Simulation summary

MgNbCo2(110) slab (Fm-3m), 4.2 Å film; PBEsol; surface energy 1.86 J/m²
MnFe2Pt(100) slab (I4/mmm), 7.2 Å film; HSE12s (remark: not the ground state; doubtful: it includes the strain energy of another functional's geometry); surface energy 1.37 J/m²
silver tetracyanoborate (P-43m); r²SCAN; electron effective mass 2.56 electron masses
MnCr2TeO8 (Cmmm), neutral antisite manganese on the chromium sublattice (Mn_{Cr}), 24-atom cell; r²SCAN (remark: not the ground state); density of states within about 0.4 eV of the Fermi level 0.195 states/eV per atom; net spin moment of the cell 19 μB; largest spin moment on one atom 3.103 μB
K3YCl6 (R-3), neutral interstitial chlorine (Cl_{i}), 30-atom cell; r²SCAN+rVV10; computed widest gap near the Fermi level 4.429 eV; computed gap between filled and empty levels 1.047 eV
ErMn2Si2(100) slab (I4/mmm), 3.8 Å film; r²SCAN; magnetic moment 1.94 μB per atom
Ga4Al3P2As5 (Cm), neutral vacant arsenic site (Vac_{As}) (site 5 of 5), 42-atom cell; DD-r²SCANH; computed gap between filled and empty levels 0.898 eV; net spin moment of the cell 1 μB; largest spin moment on one atom 0.187 μB
PtAg3(311) slab (Pm-3m), 6.0 Å film; r²SCAN; work function 4.44 eV
Ni2AuCuSn4(10-10) slab (P-3m1), 3.5 Å film; r²SCAN; surface energy 0.90 J/m²
NbW3Se5Te3 (P3m1), bromine at the selenium position (Br_{Se}) (site 3 of 5), 1 in 15; rVV10; substitution energy 1.13 eV
Zn6SSe2Te3 (Cm), neutral antisite sulfur on the tellurium sublattice (S_{Te}) (site 2 of 3), 24-atom cell; r²SCANh; computed widest gap near the Fermi level 1.560 eV; computed gap between filled and empty levels 1.560 eV
CaSc4Ni5(101) slab (P4/mmm), 12.4 Å film; r²SCAN; mean distance to the nearest neighbour 2.617 Å; distance between the film's outermost nuclei 11.41 Å; shortest distance between two atoms 2.449 Å
Mg2In3MnS8 (R-3m), silver at the magnesium position (Ag_{Mg}), 1 in 4; r²SCAN; density of states within about 0.4 eV of the Fermi level 0.139 states/eV per atom; spin polarisation near the Fermi level 75.59 %; net spin moment of the cell 7 μB; largest spin moment on one atom 3.902 μB
Ta6VRu (I4/mmm), molybdenum at the vanadium position (Mo_{V}), 1 in 4; PBEsol; density of states within about 0.4 eV of the Fermi level 0.875 states/eV per atom
LaGa2 (Fd-3m), lead at the gallium position (Pb_{Ga}), 6.25% Pb; r²SCAN; density of states within about 0.4 eV of the Fermi level 0.520 states/eV per atom
Y2Se2Te(010) slab (Immm), 8.4 Å film; SCAN+rVV10; ionization energy 5.52 eV